DFT results

| formula | symmetry | case | functional | remark | result |
|---|---|---|---|---|---|
| PbSn3Te4 | Cmmm | n-type carriers | HSE06 + SOC | - | Seebeck coefficient at 600 K and a carrier concentration of 1e+18 cm⁻³ 22 μV/K; Seebeck coefficient at 600 K and a carrier concentration of 1e+19 cm⁻³ -110 μV/K; Seebeck coefficient at 600 K and a carrier concentration of 1e+20 cm⁻³ -136 μV/K; Seebeck coefficient at 600 K and a carrier concentration of 1e+21 cm⁻³ -81 μV/K |
| Bi3AsS3 | P21/m | n-type carriers | r²SCAN + SOC | The undoped crystal's own electrons and holes change the coefficient by 10 μV/K or more up to 10¹⁹ per cm³ at 300 K, up to 10¹⁹ at 600 K and up to 10²⁰ at 900 K, and the second set's often at heavier doping and lower temperature too. Those values, of which some even have their sign reversed, hang on the gap, and on giving electrons and holes the same relaxation time. r2SCAN usually makes a gap too narrow. HSE06 gives these bands a gap of 0.05 eV | Seebeck coefficient at 600 K and a carrier concentration of 1e+18 cm⁻³ 29 μV/K; Seebeck coefficient at 600 K and a carrier concentration of 1e+19 cm⁻³ -28 μV/K; Seebeck coefficient at 600 K and a carrier concentration of 1e+20 cm⁻³ -119 μV/K |
| CsNdTe2 | R-3m | mobile holes (h⁺) | HSE06 | - | Seebeck coefficient at 600 K and a carrier concentration of 1e+18 cm⁻³ 596 μV/K; Seebeck coefficient at 600 K and a carrier concentration of 1e+19 cm⁻³ 398 μV/K; Seebeck coefficient at 600 K and a carrier concentration of 1e+20 cm⁻³ 208 μV/K; Seebeck coefficient at 600 K and a carrier concentration of 1e+21 cm⁻³ 61 μV/K |
| Te2SO7 | Pmn21 | n-type carriers | HSE06 + SOC | - | Seebeck coefficient at 600 K and a carrier concentration of 1e+18 cm⁻³ -706 μV/K; Seebeck coefficient at 600 K and a carrier concentration of 1e+19 cm⁻³ -508 μV/K; Seebeck coefficient at 600 K and a carrier concentration of 1e+20 cm⁻³ -314 μV/K; Seebeck coefficient at 600 K and a carrier concentration of 1e+21 cm⁻³ -141 μV/K |